Task: estimate the r²SCAN+rVV10 result for vanadium trifluoride oxide (13-1) [Cc].
Answer: surface energy σ 0.24 J/m2

Q: What does DFT (PBE) give for the (001) surface of Ba3Al8 [I4/mmm]?
A: The surface energy σ is 0.21 J/m2.